Relaxed structures from a DFT study of Al on C's site next to N on C's site in C (Fd-3m)

They can include metastable forms, forms that only their symmetry keeps from distorting, and reference structures, such as a clean host or a free molecule. Many lattices were held, and may come from another functional. Learned potentials proposed many of the starting structures, and made any amorphous part.

A supercell with the defect (1 Al, 94 C and 1 N atoms, charge -2), relaxed in r2SCAN:
96
Lattice="-7.1196 3.5598 3.5598 -7.1196 -5.3397 1.7799 0 1.7799 8.8994" pbc="T T T"
C -3.985 -2.215 1.305
C -2.212 -0.437 1.329
C -4.864 -3.109 2.164
C -3.113 -1.335 2.217
C -4.9 0.443 2.228
C -1.318 0.459 2.216
C -7.57 -3.999 2.937
C -5.799 -2.234 2.952
C -4.025 -0.474 3.116
C -7.571 -0.436 3.099
C -5.783 1.336 3.122
C -2.245 1.3 3.132
N -6.748 -3.066 3.452
C -8.508 -1.276 3.946
C -10.231 -3.118 4.011
C -4.921 -1.37 4.003
C -6.673 0.443 4.01
C -3.142 0.415 3.998
C -8.451 2.223 3.999
C -4.897 2.237 4.013
Al -7.352 -2.431 4.873
C -11.118 -2.223 4.898
C -2.23 -0.457 4.897
C -9.342 -0.437 4.882
C -5.753 -0.426 4.916
C -7.559 1.336 4.896
C -3.998 1.348 4.898
C -5.801 3.139 4.896
C -13.804 -1.368 5.718
C -10.237 -1.336 5.789
C -8.446 0.44 5.784
C -1.339 0.418 5.816
C -4.871 0.469 5.781
C -6.677 2.237 5.785
C -3.131 2.236 5.801
C -8.563 -3.249 5.903
C -6.539 -1.227 5.911
C -7.592 -4.052 6.725
C -9.357 -2.245 6.692
C -5.73 -2.197 6.732
C -11.142 -0.433 6.672
C -7.536 -0.428 6.693
C -3.991 -0.441 6.68
C -9.34 1.335 6.67
C -5.781 1.346 6.675
C -2.229 1.329 6.676
C -7.55 3.13 6.678
C -6.674 -3.117 7.578
C -12.058 -1.296 7.604
C -8.454 -1.338 7.556
C -4.861 -1.332 7.603
C -10.245 0.445 7.558
C -3.112 0.448 7.569
C -6.679 0.469 7.581
C -8.455 2.232 7.559
C -4.907 2.232 7.572
C -6.656 3.989 7.618
C -11.149 -2.216 8.449
C -7.564 -2.226 8.446
C -9.351 -0.445 8.437
C -5.775 -0.432 8.458
C -11.137 1.316 8.463
C -4.005 1.339 8.451
C -7.562 1.35 8.455
C -5.796 3.095 8.484
C -12.834 -0.507 8.654
C -8.465 -3.121 9.329
C -10.256 -1.333 9.327
C -6.678 -1.33 9.324
C -8.465 0.451 9.32
C -4.895 0.46 9.34
C -10.24 2.216 9.344
C -3.12 2.229 9.338
C -11.996 0.421 9.403
C -6.679 2.226 9.351
C -9.378 -2.223 10.191
C -5.774 -2.232 10.196
C -7.58 -0.432 10.187
C -9.34 1.33 10.231
C -5.788 1.358 10.212
C -7.567 3.101 10.24
C -4 3.114 10.244
C -11.099 -0.437 10.263
C -8.509 -1.342 11.043
C -12.011 -1.341 11.138
C -10.225 0.435 11.131
C -6.671 0.487 11.056
C -8.446 2.229 11.116
C -6.677 3.99 11.116
C -12.897 -0.451 12.016
C -9.344 -0.436 12.002
C -11.095 1.34 12.027
C -9.334 3.115 12.01
C -7.563 4.874 11.983
C -12.004 0.442 12.896
C -10.225 2.24 12.907

A supercell with the defect (1 Al, 94 C and 1 N atoms, charge -2), relaxed in HSE06:
96
Lattice="-7.1196 3.5598 3.5598 -7.1196 -5.3397 1.7799 0 1.7799 8.8994" pbc="T T T"
C -3.985 -2.214 1.305
C -2.212 -0.437 1.328
C -4.864 -3.109 2.164
C -3.112 -1.335 2.217
C -4.9 0.443 2.227
C -1.316 0.461 2.214
C -7.573 -4.001 2.937
C -5.797 -2.232 2.951
C -4.025 -0.474 3.115
C -7.571 -0.435 3.098
C -5.783 1.336 3.122
C -2.246 1.299 3.132
N -6.75 -3.064 3.445
C -8.511 -1.273 3.944
C -10.23 -3.118 4.011
C -4.922 -1.372 4.001
C -6.673 0.443 4.01
C -3.143 0.415 3.998
C -8.45 2.223 3.998
C -4.897 2.237 4.013
Al -7.35 -2.433 4.872
C -11.118 -2.223 4.898
C -2.23 -0.457 4.897
C -9.344 -0.435 4.883
C -5.752 -0.425 4.915
C -7.559 1.336 4.896
C -3.998 1.348 4.898
C -5.801 3.139 4.896
C -13.804 -1.368 5.718
C -10.236 -1.336 5.789
C -8.446 0.441 5.784
C -1.34 0.417 5.817
C -4.871 0.468 5.781
C -6.677 2.236 5.785
C -3.131 2.236 5.801
C -8.564 -3.252 5.905
C -6.536 -1.225 5.913
C -7.591 -4.053 6.727
C -9.358 -2.244 6.693
C -5.728 -2.198 6.734
C -11.142 -0.433 6.673
C -7.537 -0.427 6.694
C -3.991 -0.441 6.68
C -9.34 1.335 6.67
C -5.781 1.346 6.675
C -2.229 1.329 6.676
C -7.55 3.131 6.678
C -6.674 -3.117 7.578
C -12.057 -1.297 7.604
C -8.453 -1.338 7.556
C -4.86 -1.332 7.604
C -10.245 0.445 7.558
C -3.112 0.448 7.569
C -6.678 0.469 7.581
C -8.455 2.232 7.559
C -4.906 2.232 7.572
C -6.657 3.987 7.621
C -11.149 -2.216 8.449
C -7.564 -2.226 8.447
C -9.352 -0.445 8.437
C -5.775 -0.432 8.458
C -11.137 1.315 8.463
C -4.005 1.338 8.45
C -7.563 1.351 8.455
C -5.795 3.094 8.485
C -12.833 -0.508 8.657
C -8.465 -3.121 9.329
C -10.257 -1.332 9.327
C -6.678 -1.33 9.325
C -8.465 0.451 9.32
C -4.895 0.46 9.339
C -10.24 2.216 9.344
C -3.12 2.229 9.338
C -11.994 0.423 9.406
C -6.679 2.226 9.351
C -9.378 -2.223 10.191
C -5.774 -2.232 10.197
C -7.58 -0.432 10.188
C -9.341 1.33 10.232
C -5.788 1.359 10.212
C -7.567 3.101 10.24
C -4 3.114 10.244
C -11.099 -0.437 10.263
C -8.51 -1.342 11.043
C -12.011 -1.341 11.137
C -10.225 0.435 11.131
C -6.671 0.488 11.055
C -8.446 2.23 11.115
C -6.677 3.99 11.116
C -12.897 -0.451 12.016
C -9.345 -0.436 12.001
C -11.095 1.34 12.028
C -9.335 3.115 12.01
C -7.563 4.874 11.982
C -12.004 0.442 12.896
C -10.225 2.241 12.907

A supercell with the defect (1 Al, 94 C and 1 N atoms, charge -2), relaxed in PBEsol:
96
Lattice="-7.1196 3.5598 3.5598 -7.1196 -5.3397 1.7799 0 1.7799 8.8994" pbc="T T T"
C -3.985 -2.214 1.305
C -2.213 -0.437 1.328
C -4.862 -3.11 2.163
C -3.113 -1.334 2.217
C -4.9 0.443 2.228
C -1.319 0.459 2.215
C -7.572 -4.004 2.939
C -5.796 -2.233 2.954
C -4.026 -0.474 3.116
C -7.57 -0.436 3.1
C -5.782 1.336 3.121
C -2.246 1.299 3.131
N -6.737 -3.079 3.456
C -8.512 -1.272 3.942
C -10.23 -3.118 4.011
C -4.922 -1.371 4.003
C -6.673 0.443 4.01
C -3.144 0.414 3.998
C -8.451 2.223 3.998
C -4.897 2.237 4.013
Al -7.356 -2.426 4.876
C -11.118 -2.223 4.898
C -2.23 -0.457 4.897
C -9.342 -0.436 4.883
C -5.752 -0.425 4.915
C -7.559 1.336 4.896
C -3.997 1.349 4.898
C -5.801 3.138 4.894
C -13.803 -1.37 5.716
C -10.236 -1.335 5.788
C -8.446 0.441 5.785
C -1.34 0.417 5.817
C -4.87 0.47 5.781
C -6.677 2.236 5.785
C -3.132 2.237 5.801
C -8.569 -3.253 5.908
C -6.534 -1.22 5.917
C -7.592 -4.051 6.725
C -9.358 -2.243 6.693
C -5.729 -2.197 6.732
C -11.141 -0.433 6.671
C -7.537 -0.426 6.695
C -3.991 -0.44 6.68
C -9.34 1.335 6.67
C -5.781 1.346 6.675
C -2.229 1.329 6.676
C -7.552 3.13 6.677
C -6.674 -3.117 7.577
C -12.056 -1.298 7.601
C -8.454 -1.337 7.556
C -4.86 -1.332 7.604
C -10.245 0.446 7.558
C -3.113 0.449 7.569
C -6.679 0.47 7.582
C -8.455 2.232 7.559
C -4.907 2.232 7.571
C -6.659 3.989 7.616
C -11.15 -2.216 8.449
C -7.564 -2.226 8.446
C -9.351 -0.445 8.437
C -5.775 -0.432 8.459
C -11.137 1.317 8.463
C -4.006 1.339 8.45
C -7.563 1.351 8.456
C -5.796 3.096 8.483
C -12.828 -0.512 8.651
C -8.465 -3.12 9.328
C -10.257 -1.332 9.327
C -6.679 -1.331 9.325
C -8.466 0.451 9.321
C -4.896 0.461 9.34
C -10.24 2.216 9.344
C -3.12 2.229 9.338
C -11.995 0.424 9.402
C -6.681 2.226 9.351
C -9.378 -2.224 10.191
C -5.774 -2.232 10.197
C -7.58 -0.433 10.19
C -9.341 1.331 10.232
C -5.788 1.358 10.213
C -7.567 3.101 10.24
C -4 3.114 10.243
C -11.1 -0.437 10.262
C -8.509 -1.341 11.045
C -12.012 -1.34 11.136
C -10.225 0.435 11.131
C -6.673 0.486 11.059
C -8.446 2.229 11.115
C -6.677 3.99 11.115
C -12.897 -0.451 12.015
C -9.344 -0.437 12.002
C -11.094 1.339 12.028
C -9.334 3.115 12.01
C -7.564 4.873 11.981
C -12.004 0.441 12.895
C -10.225 2.241 12.907

A supercell with the defect (1 Al, 94 C and 1 N atoms, charge -2), relaxed in RPBE:
96
Lattice="-7.1196 3.5598 3.5598 -7.1196 -5.3397 1.7799 0 1.7799 8.8994" pbc="T T T"
C -3.984 -2.215 1.305
C -2.213 -0.437 1.328
C -4.862 -3.11 2.163
C -3.113 -1.334 2.217
C -4.9 0.443 2.228
C -1.318 0.459 2.215
C -7.573 -4.004 2.938
C -5.795 -2.232 2.953
C -4.025 -0.474 3.116
C -7.57 -0.437 3.1
C -5.782 1.336 3.121
C -2.246 1.3 3.131
N -6.738 -3.077 3.456
C -8.508 -1.276 3.946
C -10.23 -3.118 4.011
C -4.922 -1.371 4.002
C -6.673 0.443 4.01
C -3.143 0.415 3.998
C -8.451 2.222 3.998
C -4.897 2.237 4.013
Al -7.351 -2.431 4.877
C -11.118 -2.224 4.898
C -2.231 -0.457 4.897
C -9.342 -0.437 4.883
C -5.753 -0.426 4.915
C -7.559 1.336 4.896
C -3.998 1.348 4.898
C -5.801 3.139 4.894
C -13.803 -1.37 5.716
C -10.236 -1.335 5.789
C -8.446 0.44 5.785
C -1.341 0.417 5.817
C -4.871 0.469 5.781
C -6.677 2.237 5.785
C -3.132 2.237 5.801
C -8.567 -3.25 5.906
C -6.537 -1.222 5.915
C -7.592 -4.051 6.725
C -9.358 -2.243 6.692
C -5.73 -2.197 6.732
C -11.141 -0.433 6.671
C -7.538 -0.427 6.694
C -3.992 -0.44 6.68
C -9.34 1.335 6.67
C -5.781 1.346 6.675
C -2.229 1.329 6.676
C -7.551 3.131 6.677
C -6.674 -3.117 7.577
C -12.058 -1.296 7.601
C -8.454 -1.337 7.556
C -4.86 -1.332 7.604
C -10.245 0.446 7.558
C -3.113 0.449 7.569
C -6.679 0.47 7.582
C -8.455 2.233 7.559
C -4.907 2.232 7.571
C -6.659 3.99 7.616
C -11.15 -2.215 8.449
C -7.564 -2.226 8.446
C -9.351 -0.445 8.437
C -5.775 -0.432 8.458
C -11.137 1.317 8.463
C -4.005 1.339 8.45
C -7.563 1.351 8.456
C -5.796 3.096 8.483
C -12.832 -0.508 8.651
C -8.465 -3.12 9.329
C -10.257 -1.332 9.327
C -6.678 -1.331 9.325
C -8.466 0.451 9.321
C -4.895 0.461 9.34
C -10.24 2.216 9.344
C -3.12 2.229 9.338
C -11.996 0.424 9.402
C -6.68 2.226 9.351
C -9.378 -2.223 10.191
C -5.774 -2.232 10.197
C -7.58 -0.432 10.189
C -9.341 1.331 10.232
C -5.788 1.358 10.212
C -7.567 3.101 10.24
C -4 3.114 10.244
C -11.099 -0.437 10.262
C -8.509 -1.341 11.045
C -12.011 -1.341 11.137
C -10.225 0.435 11.131
C -6.673 0.486 11.058
C -8.446 2.229 11.116
C -6.677 3.99 11.115
C -12.897 -0.451 12.015
C -9.343 -0.437 12.003
C -11.095 1.339 12.028
C -9.334 3.114 12.01
C -7.563 4.873 11.981
C -12.004 0.441 12.895
C -10.224 2.24 12.907
